DFT results

[r²SCAN+rVV10] tetragonal (P42/nmc) ZrO2 with Bi on 18.8% of the cation sites and compensating vacancies on 4.69% of the O sites, stress-free, one quasi-random Zr26Bi6O61 cell (remark: not checked against measurements): shortest pseudocubic lattice parameter = 5.156 Å, pseudocubic lattice parameter b_pc, with a_pc ≤ b_pc ≤ c_pc = 5.178 Å, max(a_pc, b_pc, c_pc) = 5.218 Å
[PBEsol on HSE06 geometries] zinc-blende SiGe (F-43m), interstitial F, an ordered alloy, charge 0, spin 1/2, about Cs symmetry, nucleus: Ge with 4 Si at 2.38 to 2.41 Å, 3.26 Å from the atom with the most spin (remark: this charge is never the stable one; the isotropic part lacks core polarization): isotropic component of the germanium-73 hyperfine tensor = -14.6 MHz, anisotropic ⁷³Ge hyperfine coupling constant b (A∥ = a + 2b) = 0.08 MHz
[r²SCAN+rVV10] O adatom on clean β-Mo2N(001), coverage 0.69 per nm² (remark: the surface is metastable, as it has a lower form): Q_Bader(adsorbate), net = -1.11 e, work function change upon adsorption = 0.07 eV, adsorbate spin magnetic moment from Hirshfeld partitioning (absolute value) = 0.00 μB
[HSE] N_O+F near the a-SiO2/a-InGaZnO4 interface (model 2), 3.5 Å into the amorphous InGaZnO4 from interface 1 (remark: one site in one model; includes a wider rearrangement of the stack; an unsure charge correction; not checked against measurements): binding energy of F relative to a free F atom (positive if bound), Fermi level at the VBM of amorphous InGaZnO4 = 10.74 eV, dissociation energy for release of a free F atom, E_F at midgap of a-InGaZnO4 = 6.66 eV
[r²SCAN] amorphous In-Ga-Zn oxide (In:Ga:Zn = 2:2:1), O atom (bonded to 2 In and 1 Ga; 2.97 Å from the defect) at interstitial H (charge -1; as H on metal; nearest metals In at 1.7 Å, Ga at 2.5 Å, Ga at 2.6 Å, Ga at 3.3 Å and Ga at 3.3 Å) (remark: not checked against measurements; a learned potential made the glass; the structure isn't a minimum in HSE06; usually not the lowest form at this charge; without the cell's charged background, about 0.2 eV higher per unit of positive charge; with the core hole its sign may differ): initial-state chemical shift of the O 1s binding energy from its mean in the defect-free film = -0.29 eV, O 1s binding energy shift in the initial-state approximation, relative to the same atom without the defect = -0.19 eV
[PBEsol ΔSCF on r²SCAN+rVV10 geometries] clean W(110), O atom (in C6H15O3Si; bonded to C and Si) of reacted Si(OEt)4 (split into C6H15O3Si (on W) and C2H5O (on W)), coverage 0.88 per nm² (remark: its lab check passed, but had no case like this; other products may be lower): O 1s BE (vs. E_F, one-point calibration to experiment) = 531.99 eV
[DD-PBE0] an O vacancy in amorphous InGaZnO4, mean over sites (remark: a learned potential made the glass; may be too deep; leaves out levels buried in the valence band, so may be too shallow; some of its traps are shallow in r2SCAN, and may ionise in a larger cell): filled KS defect level referenced to the conduction-band minimum, charge 0 = -2.11 eV
[r²SCAN+rVV10] methyl-terminated OSG (SiCOH) with Me/Si ≈ 0.33 (Si30C10O55H30 cell), reaction Si-O + H2 → Si-H + H-O of one molecule with one Si-O bond, at one 1.63 Å bond picked for a low product, with the attacked Si bonded to 3 O and 1 C, and the leaving O to 2 Si at an angle of 145° to the bond (remark: this method missed its lab check on reaction energies; the glass is a bond-switching model): Gibbs free energy of reaction at 25 °C with each gas at 1 bar = 1.24 eV, Gibbs free energy of reaction at 400 °C with each gas at 1 bar = 1.70 eV, Gibbs free energy of reaction at 900 °C with each gas at 1 bar = 2.32 eV
[ωB97X-D3(BJ)] gaseous MoO2(acac)2, acac: acetylacetonate: dipole moment μ = 7.13 D
[rev-vdW-DF2] Cp adlayer on Si-terminated TaSi2(10-12), 1.53 nm² cell: work function at an adsorbate density of 0.7 nm⁻² = 4.48 eV, average Bader charge per adsorbate at a coverage of 0.7 nm⁻² = -0.66 e, work function at an adsorbate density of 1.3 nm⁻² = 4.13 eV, average Bader charge per adsorbate at a coverage of 1.3 nm⁻² = -0.68 e, work function at an adsorbate density of 2.0 nm⁻² = 4.08 eV, average Bader charge per adsorbate at a coverage of 2.0 nm⁻² = -0.66 e
[HISS] diamond-cubic Ge, substitutional Rh atom (Rh_Ge), net spin 1 μB at charge 0 and 0 μB at charge -1 (remark: such values missed their lab check): energy released on relaxing charge state 0 from the equilibrium geometry of charge state -1 to its own = 0.20 eV, mean number of phonons emitted (Huang–Rhys factor) on relaxing in charge state 0 from the charge -1 geometry = 17, effective phonon frequency ħΩ for charge state 0 in the 0/-1 configuration coordinate diagram = 12 meV, energy released on relaxing charge state -1 from the equilibrium geometry of charge state 0 to its own = 0.20 eV, mean number of phonons emitted (Huang–Rhys factor) on relaxing in charge state -1 from the charge 0 geometry = 17, effective phonon frequency ħΩ for charge state -1 in the 0/-1 configuration coordinate diagram = 12 meV
[HSE06-D3(BJ)//r²SCAN+rVV10] Si(100)(2×1) with two F atoms per dimer (one on each Si), etch step (*Si)2(*SiF)SiF + HF(g) → (*Si)(*SiF)SiF2 + *SiH (HF breaking the Si-Si back bond; doped with As; As in place of a subsurface Si, two bonds from the site), 1.18 nm² cell (remark: a state is metallic, and so sensitive to the k-mesh; for very heavy doping, and the dopant's effect is uncertain by about 0.1 eV; its electronic state is in doubt; its k-points omit Γ, so the gap may be too wide): theoretical band gap of the thin slab with adsorbed products, including surface states = 0.00 eV
[PBE0-D3(BJ)//ωB97X-D3(BJ)] gas-phase dissociative electron attachment e⁻ + Si(OH)(OtBu)3 → Si(OH)(OtBu)2 + OtBu⁻ (remark: not checked against measurements): thermochemical threshold E_th(0 K) = 3.48 eV
[a mean-field microkinetic model on r²SCAN+rVV10//rev-vdW-DF2 (worse than guessing on published processes)] RhCp(C2H4)2/NH3 thermal ALD process for Rh on Rh(211), doses: 10 Pa for 2 s then 100 Pa for 10 s, with 5 s purges (remark: this model missed its lab check; every site acts as a step edge in the model; the precursor already loosens a ligand as it lands; the model has no sink for the precursor's carbon, so any that stays limits growth; the slab's lower magnetic state isn't used; no growth of Rh, with solid C favoured; that may be false, as this functional puts deposition too far uphill): net Rh growth per cycle at 100 °C = 0.00 atoms/nm², net Rh growth per cycle at 200 °C = 0.00 atoms/nm², net Rh growth per cycle at 300 °C = 0.00 atoms/nm²
[r²SCAN] amorphous indium gallium zinc oxide with an atomic ratio of In:Ga:Zn = 2:3:1, In atom (bonded to 6 O; 3.87 Å from the defect) at interstitial H (charge -1; as H on metal; nearest metals Ga at 1.8 Å, In at 2.0 Å, Ga at 2.8 Å, Ga at 3.0 Å and Ga at 3.2 Å) (remark: such values missed their lab check, which had only other elements; a learned potential made the glass; usually not the lowest form at this charge): ¹¹⁵In nuclear quadrupole coupling constant (C_Q) = 208 MHz, η (EFG) = 0.73
[HSE06 on r²SCAN geometries] amorphous indium gallium zinc oxide with an atomic ratio of In:Ga:Zn = 2:1:1, O atom (bonded to 1 In, 1 Ga and 2 Zn at 1.88 to 2.48 Å), defect-free, quenched sample 1 (remark: such values missed their lab check; a learned potential made the glass): nuclear quadrupole coupling constant C_Q of ¹⁷O = 4.54 MHz
[rev-vdW-DF2] gaseous Nb2Cl6O2, the dimer of NbOCl3, from the crystal with space group P-421m, 4 formula units per primitive cell: dipole moment μ = 3.43 D, lowest harmonic vibrational frequency = 24 1/cm
[r²SCAN] CoSi (P213), interstitial N (remark: not checked against measurements; it's magnetic in only some functionals): defect formation energy relative to the lowest-energy N site at the Co-rich limit where a native defect becomes spontaneous = 0.41 eV, defect formation energy relative to the lowest-energy N site at the Si-rich limit where a native defect becomes spontaneous = 0.74 eV, formation energy above that of the most favorable N site, for chemical potentials at the middle of their allowed range = 0.00 eV
[r²SCAN] Mo3Si (Pm-3n), H interstitial defect (H_i), another low site, H next to 1 Si and 3 Mo, 1.63 Å from the nearest ideal Si site (remark: rough, from a coarse k-mesh): trace of the relaxation volume tensor = 3.2 Å^3
[LAK on r²SCAN geometries] amorphous In-Ga-O with In:Ga = 1:1, In atom (bonded to 6 O; 3.23 Å from the defect) at an O vacancy (charge 0; the missing O was bonded to 1 In and 2 Ga; nearest metals Ga at 1.6 Å, In at 1.6 Å, Ga at 2.7 Å, Ga at 3.0 Å and In at 3.2 Å) (remark: such values missed their lab check, which had only other elements; a learned potential made the glass; the sign means little, as η is near 1): ¹¹⁵In nuclear quadrupole coupling constant (C_Q) = 184 MHz
[r²SCAN+rVV10] calcium- and tin-codoped wurtzite GaN, with 8.33% and 8.33% of cation sites occupied, respectively, stress-free, one quasi-random Ga40Ca4Sn4N48 cell (remark: not checked against measurements): square of the thickness-mode electromechanical coupling factor k_t = 3.0 %
[rev-vdW-DF2] Mo(cyclo[CCHCHCHCH])Cp adsorbed on Mo(110): adsorbate net charge from Bader charge analysis = -0.96 e, work function change upon adsorption at one adsorbate per 1.75 nm² = -0.65 eV, highest harmonic vibrational frequency of the adsorbate = 3151 1/cm
[r²SCAN] β-SiC, Nb substituting for C (Nb_C), charge +1, Nb relaxed off the site: minimum principal value of the onsite force-constant tensor Φ_ii of the niobium atom = 16.6 eV/Å², intermediate principal value of the onsite force-constant tensor Φ_ii of the niobium atom = 33.7 eV/Å², largest eigenvalue of the on-site force-constant matrix of Nb = 33.7 eV/Å²
[r²SCAN + SOC] Heusler Pd2ScAl (Fm-3m) (remark: not checked against measurements; the lattice has imaginary phonons at 295 K in one or more functionals): resistivity–mean free path product, constant-λ approximation = 9.78 ×10⁻¹⁶ Ω m²